monoclinic Ta2CdZn3N6 [C2] was studied in vdW-DF-C09, where its electron effective mass m* equals 0.45 m0.

Ni on the Cu site in rhombohedral Cu2BaSi [R-3m] (1 in every 16 substituted) was studied in DFT (PBEsol), where its energy of substitution equals -0.4 eV.

Within r2SCAN meta-GGA, rhombohedral SnHfMg2O6 [R3] is found to have a calculated largest energy gap near the Fermi level of 4.671 eV and a calculated ε(lowest unoccupied) − ε(highest occupied) of 4.671 eV.

a monoclinic Ni2HfTe3(110) slab [C2/m] (film thickness 11.2 Å) was studied in r2SCAN meta-GGA, where its mean nearest-neighbour distance equals 2.550 Å, its height difference between the highest and lowest nuclei in the film equals 11.49 Å and its smallest interatomic separation equals 2.420 Å.

Sn on the Al site in tetragonal AlGa2InP4 [I-4] (1 in every 5 substituted) was studied in DFT (PBEsol), where its calculated largest energy gap near the Fermi level equals 1.409 eV and its calculated ε(lowest unoccupied) − ε(highest occupied) equals 0.000 eV.

Within MACE-MPA-0 (machine-learned potential), a neutral Sn self-interstitial in trigonal Pt2SnTiS8 [P3m1] (36-atom cell, μi = μi(pure element)) (remark: doubtful: it includes the strain energy of another functional's geometry) is found to have a defect formation energy of 0.6 eV.

Within rev-vdW-DF2, trigonal Al2Cu3CoHf2 [P3m1] is found to have a density of states within about 0.4 eV of the Fermi energy of 0.528 states/eV per atom.

Within SevenNet-0 (machine-learned potential), Ni10HgAu [C2/m] is found to have a G_VRH of 48.13 GPa, an E_Hill of 132.7 GPa, a highest phonon frequency at q = 0 for the cell used in the calculation of 267.5 cm^-1, a ΔE_mix vs. Cmmm Ni5Au and Cmmm Ni5Hg of -11.92 meV atom⁻¹, a Voigt-Reuss-Hill Poisson ratio ν_VRH of 0.378 and a longitudinal wave velocity of the polycrystalline aggregate of 4.681 km s⁻¹.

tetragonal Rh3Cr2 [I4/mmm] was studied in PET-OMat-S (machine-learned potential), where its G_VRH equals 122.7 GPa, its E_Hill equals 301.3 GPa, its elastic stiffness constant C11 equals 388.1 GPa, its elastic stiffness constant C12 equals 9.78 GPa, its elastic stiffness constant C13 equals 138.5 GPa and its elastic stiffness constant C33 equals 321.4 GPa.

an orthorhombic Hg4CdTe5(100) slab [Imm2] (film thickness 6.9 Å) was studied in HSE06 hybrid DFT (remark: doubtful: the cells may differ in a second way, such as a distortion that only some of them made, so their differences needn't come from the stated change), where its IP equals 5.4 eV.

Within r2SCAN meta-GGA, a (100) slab of MoW2Nb2Ta (thickness ≈ 10 Å, indices referred to the ordered cell, Co substituted for the outermost Mo) (remark: doubtful) is found to have a work function of 3.7 eV.

Within rMS-RPBEl, a neutral H interstitial in VRh6Al [P4/mmm] (32-atom cell) is found to have a density of states within about 0.4 eV of the Fermi energy of 0.722 states/eV per atom.

Within TASK, Ga on the Ge site (8-fold site) in tetragonal Sr5Ge3 [I4/mcm] (1 in every 12 substituted) is found to have a density of states within about 0.4 eV of the Fermi energy of 0.471 states/eV per atom.

Within DFT (PBEsol), cubic GaMgSc2 [Fm-3m] is found to have a calculated Eg of 0.0 eV.

A sheet of Ga2Te5 [C2/m] (2 layers) was studied in HSE06+D3, where its IP equals 5.2 eV.

Neutral Mo on the Cu site (next to 4 Cu, 4 Mo and 4 Pt) in tetragonal Cu3Pt2Mo3 [P-4m2] (32-atom supercell) was studied in DFT (PBEsol), where its density of states within about 0.4 eV of the Fermi energy equals 0.648 states/eV per atom.

The neutral N interstitial in hexagonal Hf3B2Bi [P6_3/mmc] (36-atom supercell) was studied in WC, where its density of states within about 0.4 eV of the Fermi energy equals 0.391 states/eV per atom.

Within DFT (PBEsol), a neutral Hg-on-Cs antisite in Cs2SnHgBr6 [R-3] (30-atom cell, from the pure elements) is found to have a defect formation energy of 4.1 eV.

Within MACE-MPA-0 (machine-learned potential), In on the Cr site in C15 Cr2Nb [Fd-3m] (1 in every 16 substituted) is found to have an energy of substitution of 1.1 eV.

Within DFT (PBEsol), a neutral Sb-site vacancy (site 7 of 7) in rhombohedral Al6GaSb7 [R3m] (42-atom supercell) (remark: doubtful) is found to have a total spin moment ms of the cell of 0.162 Bohr magnetons and a maximum local spin moment of 0.021 Bohr magnetons.

Within DFT (PBEsol), a neutral Pd-site vacancy (next to 6 Pd and 6 Pt) in monoclinic Pd5Pt2 [C2/m] (28-atom supercell) is found to have a density of states within about 0.4 eV of the Fermi energy of 1.585 states/eV per atom.

A neutral O-site vacancy in rhombohedral YSr2AsO6 [R-3] (30-atom cell, μi = μi(pure element)) was studied in HSE06 hybrid DFT (remark: doubtful: it includes the strain energy of another functional's geometry), where its defect formation energy equals 4.5 eV.

Within MACE-MPA-0 (machine-learned potential), orthorhombic Au4TiMg [Cmmm] is found to have a G_VRH of 48.14 GPa, an E_Hill of 129.2 GPa, a Voigt-Reuss-Hill Poisson ratio ν_VRH of 0.342, a longitudinal wave velocity of the polycrystalline aggregate of 3.830 km s⁻¹, a polycrystalline shear wave velocity of 1.878 km s⁻¹ and a θD from elastic constants of 242.2 K.

a tetragonal UAsTe(100) slab [P4/nmm] (film thickness 4.1 Å) was studied in r2SCAN meta-GGA (remark: doubtful: the cell isn't fully relaxed), where its surface energy per unit area equals 0.6 J m⁻².